First-principles data

TASK run on ZrPtGa in P-62m, No. 189 (remark: not checked against measurements; the lattice has imaginary phonons at 295 K in one or more functionals) finished: Fermi surface area (both spin channels included) = 11.0 Å⁻², mean Fermi velocity v_F = 6.42 ×10⁵ m/s, Fermi-level DOS per atom = 0.192 states/(eV atom)